Simulation summary

Q: What does r2SCAN on HSE06 geometries give for a vanadium dopant on a Ge site in rutile GeO$_2$ (space group P4$_2$/mnm) (charge 0, spin 1/2, about D2h symmetry, nucleus: Ge with 6 O at 1.88 to 1.91 Å, 3.43 Å from the atom with the most spin, mean of 4 alike)?
A: The germanium-73 quadrupole coupling constant (QCC) is 15.1 MHz and the spin density integrated over the atom's Voronoi cell is 0.003 electrons.